Computed values

Q: What does PBEsol ΔSCF on r2SCAN+rVV10 geometries give for a surface Ir atom (bonded to 9 Ir, and to Cl of the adsorbate; 1.2 Å below the adsorbate-free surface's top heavy atom; one of 3 alike) beside reacted SiMeCl3 (split into CH3Cl2Si (on Ir and O) and Cl (on Ir)) on Ir(111), with a quarter layer of O in fcc hollows (2×2) (coverage 0.98 per nm²) (remark: its lab check passed, but had no case like this; other products may be lower)?
A: The E_B(Ir 4f7/2) (E_F = 0, calibrated to one experimental line) is 60.45 eV and the XPS chemical shift of Ir 4f7/2 from the substrate component is -0.36 eV.